Q: What does r²SCAN+rVV10 with HSE06 band edges give for the O vacancy in C8H8O2 (P21/c, No. 14) (4e site (0.11, 0.05, 0.87), in equilibrium with the decomposition products of the host) (remark: Its formation energy is below zero at every Fermi level, so either the crystal takes up this defect in bulk, or a competing phase that would limit it isn't listed)?
A: The formation energy with Fermi level at valence band top (charge 0) is -0.12 eV.

Q: What does DFT-r2SCAN give for a randomly mixed alloy of ZnGe0.25Si0.75N2 (Pna21, No. 33)?
A: The volume is 10.5 Å³ per atom.

Q: What does DFT-r2SCAN give for the (311) surface of Co5 Pt7 (Cm, No. 8) (Co5 Pt7 termination above Co5 Pt7)?
A: The mean surface energy is 1.76 J/m² and the mean tensile surface stress averaged over directions is 3.0 N/m.

Task: estimate the r²SCAN with HSE06 band edges result for substitutional W on the Ta site in Bi3 O7 Ta1 (P-1, No. 2) (crystallographic site 1b, atomic coordinates (0, 0, 0.5)) (remark: further charges may be stable).
Answer: unpaired electrons (charge +1) 0.00 and unpaired electrons (charge 0) 1

Task: estimate the DFT-r2SCAN result for V_O-mediated F_O diffusion in tetragonal zirconium oxide (1+ charge state) (remark: At the highest saddle the closed shell isn't the lowest electronic state; this method missed its lab check).
Answer: migration barrier (within the (0 0 1) plane) 1.78 eV

Task: estimate the DFT-r2SCAN result for Ca on Ga's site next to a vacancy of Ga in wurtzite GaN (P63mc) (remark: Ca_Ga–v_Ga(-4) may not be converged; Ca_Ga–v_Ga can rearrange into a lower defect).
Answer: binding energy (positive if they attract) (Ca_Ga(-1) + v_Ga(-3) → Ca_Ga–v_Ga(-4)) -0.93 eV

Q: What does DFT-r2SCAN give for the (101) surface of Ag1 Hf2 (I4/mmm, No. 139) (half a plane of Ag termination above Hf)?
A: The outer atoms move out from slab middle (Ag) is -0.06 Å.

Task: estimate the DFT-r2SCAN result for a dilute Nb dopant in Ce2 In8 Pt1 (P4/mmm, No. 123) (remark: it replaces Pt).
Answer: heat of solution at saturation 0.91 eV, change of volume 13.5 Å³ per solute atom and solute moment 0.3 μB

Q: What does DFT-r2SCAN give for a random alloy of Ni0.75Ag2.25Pt (Pm-3m)?
A: The mean nearest neighbour distances (Ni–Ni) is 2.65 Å, the mean nearest neighbour distances (Ni–Ag) is 2.82 Å, the mean nearest neighbour distances (Ni–Pt) is 2.73 Å, the mean nearest neighbour distances (Ag–Ag) is 2.82 Å and the mean nearest neighbour distances (Ag–Pt) is 2.83 Å.

Q: What does r²SCAN with HSE06 band edges give for O vacancy in M-YTaO4 (C2/c) (site 8f at 0.24 0.47 0.21)?
A: The transition level above valence band (+2/+1) is 3.44 eV, the transition level below conduction band (+2/+1) is 2.27 eV, the transition level above valence band (+1/0) is 3.85 eV, the transition level below conduction band (+1/0) is 1.87 eV, the transition level above valence band (0/-1) is 5.12 eV and the transition level below conduction band (0/-1) is 0.59 eV.

Task: estimate the r²SCAN+rVV10 result for the (10-110) surface of Sb2 Sn1 Te4 (R-3m, No. 166) (Te termination above Sb, from the bulk band edges).
Answer: electron affinity 4.07 eV

Q: What does r²SCAN with HSE06 band edges give for substitutional S on the P site in wurtzite boron monophosphide (in the growth environment that most promotes this defect) (remark: further charges may be stable)?
A: The formation energy with Fermi level at valence band top (charge +1) is 0.64 eV.

Q: What does DFT-r2SCAN give for the (001) surface of Na2CrO4 (Cmcm) (ending in half a plane of Na over O)?
A: The surface energy is 0.43 J/m².

Task: estimate the r²SCAN with HSE06 band edges result for substitutional Mg on the Y site in Ba2 O5 Y2 (C2/m, No. 12) (in the growth environment that most promotes this defect).
Answer: formation energy with Fermi level at valence band top (charge +1) 1.03 eV, formation energy with Fermi level at valence band top (charge 0) 1.83 eV and formation energy with Fermi level at valence band top (charge -1) 2.84 eV

Q: What does r²SCAN+rVV10 give for Cs1 F7 Hg2 (Cmmm, No. 65)?
A: The nearest neighbours (Hg–F) is 2.04 Å and the nearest neighbours (Cs–F) is 3.16 Å.

Task: estimate the r²SCAN+rVV10 result for the (100) surface of La4B2CI5 (C2/m) (ending in 2 I over LaI2).
Answer: surface energy 0.19 J/m²